Crystal	Case	Theory	Remark	Oxygen binding energy (positive when bound, relative to the free atom) for a charge-conserving reaction at q = 0 [eV]	Binding energy of O relative to the free atom (positive = bound), Fermi energy at the valence band edge of monolayer WS2 [eV]	E_bind (free O atom reference, >0 = bound), EF at midgap of single-layer WS2 [eV]	Eb relative to an isolated O atom (positive if bound), EF at the conduction-band minimum of monolayer WS2 [eV]
S vacancy plus O close to the interface between amorphous HfO2 and a WS2 monolayer	distance to interface 1 = 1.5 Å, in 1L-WS2	HSE06+D3(BJ)	one site in one model; not checked against measurements	7.17	7.17	7.17	6.63